{"formula": "pristine MgO(100)", "case": "surface Mg atom (bonded to 5 O; 2.2 Å below the adsorbate-free surface's top heavy atom) beside intact adsorbed Mo(CO)6, 0.71 nm⁻² coverage", "xc": "HSE06 ΔSCF on r²SCAN+rVV10 geometries", "remark": "its lab check passed, but had no case like this; its calibration, in a metal, may not carry over; a bond of the surface opens", "Mg 2p3/2 BE (vs. E_vac of the adsorbate-free surface, one-point calibration to experiment) [eV]": 53.62}